DFT results

formula  symmetry  functional  remark  softest optical mode frequency at q = 0 (negative if unstable) [1/cm]
tetragonal FeMn3Ni2  No. 123  PET-OMat-S (machine-learned potential)  -  126.3
orthorhombic O4PdPtRb2  No. 38  SevenNet-l3i5 (machine-learned potential)  -  48.64
tetragonal Ag4PdZn5  No. 123  MACE-MPA-0 (machine-learned potential)  -  44.48
monoclinic Co2Fe3Pt4  No. 12  PET-OMat-S (machine-learned potential)  -  94.29
orthorhombic CoPd5  No. 65  DFT-r2SCAN  -  114.8
monoclinic Ca3Pt4Si2  No. 12  SevenNet-0 (machine-learned potential)  -  47.40
tetragonal Al3CuRu  No. 107  DFT-PBEsol  -  139.3
monoclinic Fe4NiPd2Pt2  No. 12  EAM (force field)  doubtful: it relaxed to a cell whose proportions differ from the given one's by over 8%  84.87
rhombohedral Ag2GaSc4Zn  No. 166  DFT-PBEsol  -  61.77
tetragonal MnNi2  No. 141  MEAM (force field)  -  94.49
monoclinic AlCuTe2  No. 6  PET-MAD-S 1.6+D3(BJ) (machine-learned potential)  -  33.57
orthorhombic N4Nb2VZr  No. 44  DFT-PBEsol  -  171.1
In2AlNP2  Imm2  MACE-MPA-0 (machine-learned potential)  -  52.70
Hf2NbWC4  C2/m  MACE-MPA-0 (machine-learned potential)  -  60.22
tetragonal Ni5Pt3  No. 123  MACE-MPA-0 (machine-learned potential)  -  58.09
Sc5GeTe5  C2/m  DFT-PBEsol  -  56.00